Calculated properties

Si-H cleavage by HF2⁻(aq) in Si(SiH3)3-H (cluster model for Si), plus 4 explicit H2O, etchant conc. 1 M, proceeding associatively; LC-ωPBE-D3(BJ)/SMD//B3LYP-D4 (remark: this method missed its lab check); Gibbs free energy of association of the separated reactants into the reactant complex at 25 °C: 32.6 kJ/mol; Gibbs free energy of the first transition state (Si-F bond formation and 2 H transfers) relative to the separated reactants at 25 °C: 75.0 kJ/mol; free energy ΔG of the reaction intermediate referenced to infinitely separated reactants (adduct, 25 °C): 72.3 kJ/mol; ΔG(TS2, Si–H cleavage + H transfer) vs. separated reactants at 25 °C: 88.4 kJ/mol; Gibbs free energy of the product complex relative to the separated reactants at 25 °C: -19.2 kJ/mol
the aqueous oxidation of the Si-C bond of Si(OH)F2-CH3 (a cluster model of a low-k organosilicate) by H2O2 with F⁻, 3 further explicit waters, etchant at 1 mol/L, its parts already together, multistep oxidation; r2SCAN-D4/SMD//B3LYP-D4 (remark: this method missed its lab check); Gibbs free energy of association of the separated reactants into the reactant complex at 25 °C: 5.0 kJ/mol; first transition-state free energy with respect to infinitely separated reactants (silicon–oxygen bond formation and hydrogen transfer, 25 °C): 32.4 kJ/mol; free energy ΔG of the reaction intermediate referenced to infinitely separated reactants (adduct, 25 °C): 26.3 kJ/mol; free energy of the second transition state with respect to the isolated reactants, C–O bond making, Si–C bond breaking, O–O bond breaking and H transfer, 25 °C: 69.4 kJ/mol; Gibbs free energy of the product complex relative to the separated reactants at 25 °C: -332.4 kJ/mol
H-terminated Ge(110) (one H per surface Ge atom), etch step (*Ge)(*GeH)2Ge(OCH3) + HF(g) → (*Ge)(*GeH)GeF(OCH3) + *GeH2 (HF breaking the Ge-Ge chain bond), in-plane cell area of 1.36 nm²; HSE06-D3(BJ)//r2SCAN+rVV10 (remark: r2SCAN+rVV10 missed its lab check on barriers); forward barrier from the adsorbed state: 2.37 eV; saddle-point energy relative to the separated-reactant asymptote: 1.91 eV; ΔE‡_rev: 1.20 eV
a shorted capacitor of tetragonal (P4mm) PbTiO3 (001) between NbO2-ended SrNbO3(001) electrodes, 17 cation planes thick, ending in PbO, cubic perovskite SrNbO3 strained to fit the film, started as one domain, polarity named as it started, at the interface that the polarization points toward; r2SCAN+rVV10 (remark: not checked against measurements; the film split into two opposed domains, so its polarization and field are only means; the relaxation didn't fully converge; the film reconstructed here); areal density of contacts between oxygen in the film and niobium in the electrode: 6.6 per nm²; minimum distance between O in the film and Nb in the electrode: 1.89 Å; average O(film)–Nb(electrode) contact distance: 1.89 Å; areal density of contacts between lead in the film and niobium in the electrode: 26.6 per nm²; minimum distance between Pb in the film and Nb in the electrode: 3.65 Å; average Pb(film)–Nb(electrode) contact distance: 3.65 Å
hafnium disilicide [Cmcm], suspended 0.82 nm diameter [001]-oriented nanowire, 12 atoms per unit cell, composition Hf4Si8; PBEsol on rescaled r2SCAN geometries (remark: functionals differ widely on its moments); electronic density of states at the Fermi energy, N(E_F): 0.891 states/(eV atom)
amorphous InGaZnO_x (In/Ga/Zn molar ratio 1/1/2), O atom (bonded to 3 In and 1 Zn at 1.90 to 2.52 Å), pristine structure from quench run 8; HSE06 on r2SCAN geometries (remark: such values missed their lab check; a learned potential made the glass); C_Q(¹⁷O): -2.27 MHz
gas-phase ion-pair formation e⁻ + TiF2(NMe2) → TiF2⁻ + NMe2⁺ (rearranged) + e⁻; ωB97M-V//ωB97X-D3(BJ) (remark: not checked against measurements); 0 K thermochemical threshold energy: 8.27 eV
α-cristobalite SiO2(101) with 4.9 F per nm², ligand transfer F* + ZrCl4 → Cl* + ZrFCl3, which hands Cl to a top Si atom (originally bonded to 3 O and 1 F), 1.63 nm² cell; r2SCAN+rVV10 (remark: not checked against measurements); E_ads before reaction (negative = bound): -0.47 eV; reaction energy ΔE = E(separated products) − E(separated reactants): 0.34 eV; reaction energy with products still adsorbed, relative to the separated reactants: -0.18 eV; energy change on desorption of the gaseous product: 0.52 eV
thermal atomic layer deposition of Ru on Ru(0001) from Ru(CO)5 and N2H4, with Ru(CO)5 dosed first, doses: 10 Pa for 2 s then 100 Pa for 10 s, with 5 s purges; a mean-field microkinetic model on r2SCAN+rVV10//rev-vdW-DF2 (worse than guessing on published processes) (remark: this model missed its lab check; the model has no sink for the precursor's carbon, so any that stays limits growth; unlimited, CVD-like growth from an endless supply of gas); net growth per cycle (GPC) of Ru at 100 °C: 0.16 atoms/nm²
monoclinic hafnium dioxide [P21/c], Li-C pair (Li_i–C_O), charge 0, spin 1/2, on the O site with 4 Hf at a mean 2.20 Å, about C1 symmetry, nucleus: Hf with 6 O at 2.03 to 2.25 Å and 1 C at 2.31 Å, 2.31 Å from the atom with the most spin; HSE06 (remark: the isotropic part lacks core polarization); isotropic hyperfine coupling constant of ¹⁷⁷Hf: 127 MHz; ¹⁷⁷Hf anisotropic hyperfine parameter b (A∥ = a + 2b): 17.8 MHz
HZO [Pc], Y-Sr pair (Y_Hf–Sr_Hf), polar orthorhombic phase, Hf and Zr in alternate (001) planes, charge 0, spin 1/2, about C1 symmetry, nucleus: Y with 8 O at 2.11 to 2.53 Å, part of the defect, 4.35 Å from the atom with the most spin; HSE06 (remark: a lower, rearranged state exists; the isotropic part lacks core polarization); yttrium-89 principal hyperfine coupling closest to zero: -0.12 MHz; intermediate-magnitude principal value of the ⁸⁹Y hyperfine tensor: -0.14 MHz; yttrium-89 principal hyperfine coupling of greatest magnitude: -1.02 MHz
clean hexagonal La2O3(0001), Cl atom (bonded to 2 La of the surface) of reacted Si2Cl6 (split into Cl4Si2 (on La and O) and 2 × Cl (on La)), surface coverage 0.83 nm⁻²; r2SCAN on r2SCAN+rVV10 geometries (remark: other products may be lower); Bader effective charge of chlorine in the ground state: -0.78 e
gold [Fm-3m], interstitial F atom at an intrinsic stacking fault (ISF) on (111); r2SCAN (VASP) (remark: not checked against measurements); segregation energy at the lowest-energy site in the fault (negative = bound): -0.020 eV
clean (111) facet of bixbyite-structured In2O3, surface In atom (bonded to 5 O, and to Cl of the adsorbate; 0.9 Å below the adsorbate-free surface's top heavy atom; one of 2 alike) beside reacted TiCl4 (split into Cl3Ti (on In and O) and Cl (on In)), surface coverage 0.56 nm⁻²; r2SCAN+rVV10 (remark: other products may be lower); d_min(In–O): 2.11 Å; max. In-O bond distance: 2.27 Å; In(surface)-Cl(adsorbate) bond distance: 2.65 Å
amorphous indium zinc oxide with an atomic In:Zn ratio of 2:1, In atom (bonded to 6 O; 2.61 Å from the defect) at interstitial H (charge +1; as a hydroxyl; nearest metals Zn at 2.4 Å, Zn at 2.5 Å, In at 2.6 Å, Zn at 2.6 Å and Zn at 3.0 Å); HSE06 on r2SCAN geometries (remark: such values missed their lab check, which had only other elements; a learned potential made the glass; the sign means little, as η is near 1); C_Q(¹¹⁵In): 130 MHz
polar orthorhombic (Pca21) ZrO2 with Sc on 6.25% of the cation sites and H on 3.12% of the anion sites, stress-free, one quasi-random Zr30Sc2O62H2 cell, uniform polarization reversal through the tetragonal structure; HSE06 on r2SCAN+rVV10 geometries (remark: not checked against measurements); energy barrier for polarization reversal: 39.9 meV per formula unit
AlH(CH3)2(a) → Al(CH3)2(a) + H(a) on Al-terminated Al3Ta(110) predosed to a coverage of 5.7 I atoms/nm², A = 1.4 nm²; rev-vdW-DF2 (remark: this method missed its lab check on clean surfaces' barriers; it binds differently on the clean surface); ΔE_TS relative to the clean surface (gas-phase reference for both): 0.17 eV
a single Ir adatom on Zn(0001); RPBE (remark: the same calculation in r2SCAN+rVV10 missed its lab check on barriers; the adatom is metastable, as it's lower once it enters or rearranges the surface; the adatom is partly embedded, or the surface buckles under it); hopping barrier along the easiest diffusion direction: 0.760 eV
amorphous InGaZnO_x (In/Ga/Zn molar ratio 3/1/2), In atom (bonded to 6 O; 3.92 Å from the defect) at an O vacancy holding two H (charge 0; as two H on metals; the missing O was bonded to 2 In, 1 Ga and 1 Zn; nearest metals In at 2.0 Å, In at 2.2 Å, Ga at 2.3 Å, Zn at 2.8 Å and Ga at 3.3 Å); LAK on r2SCAN geometries (remark: such values missed their lab check, which had only other elements; a learned potential made the glass; includes a lasting rearrangement of the glass); C_Q(¹¹⁵In): 255 MHz
fluorinated bixbyite Y2O3(111) at a bridging F coverage of 3.1 nm⁻², surface Y atom (bonded to 5 O, and to S of the adsorbate; 1.4 Å below the adsorbate-free surface's top heavy atom; one of 3 alike) beside reacted EtSH (split into C2H5S (on Y) and H (on O)), surface coverage 0.52 nm⁻²; r2SCAN ΔSCF on r2SCAN+rVV10 geometries (remark: its lab check passed, but had no case like this; other products may be lower; less sure for a transition metal in a compound); ΔBE(Y 3d5/2) vs. the substrate peak: 0.36 eV; Y 3d5/2 BE shift from the substrate line (initial-state part only): 0.45 eV; screening component of the substrate-referenced yttrium 3d5/2 binding-energy shift: -0.09 eV
amorphous InGaZnO_x (In/Ga/Zn molar ratio 2/1/3), O atom (bonded to 3 In and 1 Zn; to 3 In without the defect; 3.10 Å from the defect) at interstitial H (charge -1; as a hydroxyl; nearest metals Zn at 2.5 Å, Zn at 2.6 Å, In at 2.8 Å, Ga at 3.0 Å and In at 3.2 Å); r2SCAN (remark: such values missed their lab check; a learned potential made the glass; it may ionize in a larger cell; metals trap two of the electrons, and in HSE06 such forms are almost never as stable as charge +1; includes a lasting rearrangement of the glass; the sign means little, as η is near 1); C_Q(¹⁷O): 2.20 MHz; quadrupolar asymmetry parameter η_Q: 0.92
grain-boundary diffusion of Mg along the Σ11 (113)[1-10] symmetric tilt boundary of fcc Ir; r2SCAN (remark: this method missed its lab check); E_m(Mg_Ir–V_Ir) along [1-10]: 1.87 eV; E_m(Mg_Ir–V_Ir) along [33-2]: 2.83 eV
solid Cu(tmeda)(C6F12O3) (C6F12O3 has SMILES [O-]C(OC([O-])(C(F)(F)F)C(F)(F)F)(C(F)(F)F)C(F)(F)F), molecular crystal, space group P1, 2 formula units per primitive cell; rev-vdW-DF2; average length of the Cu–O bonds: 1.931 Å; average length of the Cu–N bonds: 2.040 Å; closest intermolecular F···H contact: 2.37 Å; closest intermolecular F···C contact: 3.09 Å; shortest intermolecular d(F···F): 2.79 Å; closest intermolecular Cu···F contact: 3.99 Å
fourth transition state in the aqueous cleavage of the Si-N bond of Si(OSiH3)2(NH2)-NHSiH3 (a cluster model of silicon oxynitride) by two HF, 3 further explicit waters, etchant at 1 mol/L, its parts already together, associative path; at this point: Si-N breaks; B3LYP-D4/C-PCM; interatomic distance r(Si-N) for the bond to the departing group: 2.988 Å; abs(ν_imag): 59 1/cm